According to GGA-PBE, Cd2STe (P3m1) (remark: doubtful) has a single-crystal elastic constant C44 of 11.78 GPa, a Hill-averaged Poisson ratio of 0.356, a polycrystalline longitudinal sound velocity of 3.434 km/s, a transverse wave speed cT in a polycrystalline solid of 1.623 km/s and a Debye temperature from elastic constants of 172.7 K.